Al₂As₂Ga₃Sb₃ [Cm], Sb_Al (q = 0) (next to 4 Sb), 30-atom supercell by DFT-r2SCAN -> calculated HOMO-LUMO gap 0.000 eV
HgLiP [R3m], V_Hg (q = 0), 24-atom supercell at +3% (111) epitaxial strain by PBE+D3(BJ) -> calculated HOMO-LUMO gap 0.000 eV
GeSi [R3m], Bi_Ge (site 3 of 5), 1/20 substitution by DFT-PBEsol -> calculated HOMO-LUMO gap 0.000 eV
AlGaIn₂N₆Sc₂ [Pmm2], Sn_In (site 2 of 2), 1/4 substitution by AM05 -> calculated HOMO-LUMO gap 0.000 eV
Al₃As₂GaPSb [Pm], Ga_P (q = 0), 32-atom supercell by PBE0 (remark: doubtful: the moment doesn't fit the electron count, so bands are partly filled on this k-mesh) -> calculated HOMO-LUMO gap 0.000 eV, total magnetic moment per cell 1 μB, largest local spin magnetic moment μ_spin 0.118 μB
CdO₃Zn₂ [P3m1] by DFT (LDA) -> calculated HOMO-LUMO gap 0.138 eV
Zr4Ru2N [Fd-3m], Ti substituting for Zr (6-fold site), 1 in 16 by DFT-PBEsol -> calculated HOMO-LUMO gap 0.000 eV
Nb₂P₃Ta [C2], Mo_Nb (site 1 of 3), doped with 25% molybdenum by SCAN -> calculated HOMO-LUMO gap 0.000 eV
GeSSe₃Sn [Pm], Sn_Ge (q = 0) (next to 1 S and 5 Se), 24-atom supercell by PBEsol+D3 -> calculated HOMO-LUMO gap 0.000 eV
AsBiLi₂O₆ [R3] by HSE06@PBE -> calculated HOMO-LUMO gap 2.981 eV
Cd₂HgS₂Se [P3m1], Ga_Cd (next to 1 S and 3 Se), 1/8 substitution by DFT-PBEsol -> calculated HOMO-LUMO gap 0.000 eV
Tl2MnGeTe4 [I-42m], Al substituting for Ge, 1 in 4 by DFT-PBEsol -> calculated HOMO-LUMO gap 0.000 eV
InGaSe2 [R3m], Cd substituting for Ga, 1 in 7 by PBE+D4 -> calculated HOMO-LUMO gap 0.000 eV
CaMgAsBr [Pmm2], neutral Mg vacancy, 32-atom cell by DFT-HSE06 -> calculated HOMO-LUMO gap 1.211 eV, total magnetic moment per cell 2 μB, largest local spin magnetic moment μ_spin 0.357 μB
AsCd₂Cl [R3m], S_As, +2.4% biaxial strain in the (0001) plane (indexed on the ordered cell), 12.5% S doping by DFT-r2SCAN -> calculated HOMO-LUMO gap 0.000 eV
GeSi2 [Cm], As substituting for Ge (site 3 of 4), 1 in 12 by DFT-PBEsol -> calculated HOMO-LUMO gap 0.000 eV
Hg3Zn5Se8 [Pm] by DFT-PBE -> calculated HOMO-LUMO gap 0.000 eV
GeNiRuSi [P2₁], Si_Ru (q = 0), 32-atom supercell by DFT-r2SCAN -> calculated HOMO-LUMO gap 0.000 eV
Ge₂SeTe [P3m1], In_Ge (site 6 of 6), 1/18 substitution by DFT-PBEsol -> calculated HOMO-LUMO gap 0.000 eV
CuInSSe [R3m] by PBEsol+U -> calculated HOMO-LUMO gap 0.000 eV
Ge₄STe₃ [Cm], V_S (q = 0), 32-atom supercell by HSEsol -> calculated HOMO-LUMO gap 0.094 eV
In3GaN4 [P3m1], C substituting for N (site 2 of 4), 6.25% C by DFT-PBEsol -> calculated HOMO-LUMO gap 0.000 eV
Cu6As2P3Br3 [R3], Si substituting for As (site 1 of 2), 1 in 4 by DFT-PBE (remark: doubtful: the moment doesn't fit the electron count, so bands are partly filled on this k-mesh) -> calculated HOMO-LUMO gap 0.000 eV
AsIn₄NP₂ [R3m] by DFT-PBEsol -> calculated HOMO-LUMO gap 0.000 eV